Computed values

## FeB-type TiSi (Pnma), temperature: 1600
PET-MAD, by classical dynamics at 300 K results
linear expansion coefficient α at 300 K from uMLIP molecular dynamics: 9.5 ppm/K

## MgCo2(PO4)2 (P21/c), temperature: 1600
PET-OMat, by classical dynamics at 300 K results
linear expansion coefficient α at 300 K from uMLIP molecular dynamics: 11.6 ppm/K

## cubic Au₃NaGe (Pa3̄), temperature: 1200
PET-MAD, by classical dynamics at 300 K results
linear expansion coefficient α at 300 K from uMLIP molecular dynamics: 23.1 ppm/K

## hexagonal Fe₃Sc₂Si (P6₃/mmc), temperature: 1600
PET-OMat, by classical dynamics at 300 K results
linear expansion coefficient α at 300 K from uMLIP molecular dynamics: 14.6 ppm/K

## tetragonal Ta₂HfN (P4/nmm), temperature: 1600
PET-MAD, by classical dynamics at 300 K results
linear expansion coefficient α at 300 K from uMLIP molecular dynamics: 8.0 ppm/K

## trigonal Al₄ZrC₄ (P3̄m1), temperature: 1600
PET-MAD, by classical dynamics at 300 K results
linear expansion coefficient α at 300 K from uMLIP molecular dynamics: 8.9 ppm/K

## monoclinic RuInO₄ (P2/c), temperature: 1600
PET-OMat, by classical dynamics at 300 K results
linear expansion coefficient α at 300 K from uMLIP molecular dynamics: 8.8 ppm/K

## orthorhombic AlZr₄N₂ (Cmcm), temperature: 1600
PET-MAD, by classical dynamics at 300 K results
linear expansion coefficient α at 300 K from uMLIP molecular dynamics: 9.9 ppm/K